Calculations on Al substituting for Ge in BaGeF6 in R-3m (under +1.6% of biaxial strain in the (0001) plane, 1 in 4) with RPBE yield a total spin moment ms of the cell of 0.987 μ_B and a maximum local spin moment of 0.136 μ_B.
With rSCAN, we obtain for V(Ti)[0] in TiO2-II (24-atom cell) a total spin moment ms of the cell of 4 μ_B and a maximum local spin moment of 0.662 μ_B.
Calculations on Ge substituting for As (next to 1 Ga and 3 In) in In2Ga2PAs3 in R3m (16.7% Ge) with r²SCAN (remark: doubtful) yield a total spin moment ms of the cell of 0.307 μ_B and a maximum local spin moment of 0.111 μ_B.
With RPBE+D3, we obtain for B(i)[0] in LaBN2 in P-1 (24-atom cell) a total spin moment ms of the cell of 1 μ_B and a maximum local spin moment of 0.179 μ_B.
With r²SCAN, we obtain for Al(Si) (next to 3 N and 1 O) in BaSi6N8O in Cm (1 in 12) a total spin moment ms of the cell of 0.999 μ_B and a maximum local spin moment of 0.114 μ_B.
With r²SCAN, we obtain for Si(Sb) (site 1 of 4) in Al3AsSb2 in P3m1 (1 in 12) (remark: doubtful) a total spin moment ms of the cell of 0.130 μ_B and a maximum local spin moment of 0.020 μ_B.
Calculations on Nb(W) in WMoO6 in P4cc (1 in 4) with GGA-PBEsol (remark: doubtful: the moment doesn't fit the electron count, so bands are partly filled on this k-mesh) yield a total spin moment ms of the cell of 0.532 μ_B and a maximum local spin moment of 0.060 μ_B.
Calculations on a neutral Br vacancy in K5Cl3Br2 in C2/m (30-atom cell) with PBE+D3(BJ) yield a total spin moment ms of the cell of 0.986 μ_B and a maximum local spin moment of 0.194 μ_B.
With LDA, we obtain for Cu(Zn) in ZnSiN2 in P3m1 (1 in 9) a total spin moment ms of the cell of 1 μ_B and a maximum local spin moment of 0.311 μ_B.
Calculations on Ce(In) (site 2 of 2) in bixbyite In2O3 (1 in 16) with GGA-PBEsol (remark: doubtful) yield a total spin moment ms of the cell of 0.100 μ_B and a maximum local spin moment of 0.138 μ_B.
With r²SCAN, we obtain for Rh(Na)[0] in Na2LiRh3O6 in C2/m (36-atom cell) a total spin moment ms of the cell of 2 μ_B and a maximum local spin moment of 1.373 μ_B.
Calculations on Cl(As)[0] in Ca2AsCl in P3m1 (under +1.5% of biaxial strain in the (0001) plane (on the ordered crystal's own axes), 36-atom cell) with GGA-PBE (remark: doubtful: the moment doesn't fit the electron count, so bands are partly filled on this k-mesh) yield a total spin moment ms of the cell of 1.747 μ_B and a maximum local spin moment of 0.108 μ_B.
Calculations on Al(Ge) (site 2 of 2) in SnGe2N4 in P21/m (1 in 8) with GGA-PBEsol yield a total spin moment ms of the cell of 0.907 μ_B and a maximum local spin moment of 0.165 μ_B.
Calculations on La(Ca) in cotunnite-type CaH2 (1 in 8) with PBEsol+U (remark: doubtful) yield a total spin moment ms of the cell of 0.399 μ_B and a maximum local spin moment of 0.069 μ_B.
With LDA, we obtain for B(C) (site 1 of 2) in 2H graphite (C) (under +3% of biaxial strain in the (0001) plane, 1 in 48) (remark: doubtful) a total spin moment ms of the cell of 0.064 μ_B and a maximum local spin moment of 0.002 μ_B.
Calculations on La(Ca) in CaSrF4 in R-3m (1 in 4) with GGA-PBEsol (remark: doubtful) yield a total spin moment ms of the cell of 0.234 μ_B and a maximum local spin moment of 0.124 μ_B.